Calculations on W5MgSe8 (F-43m, cubic) with MVS yield a computed smallest direct gap of 0.609 eV.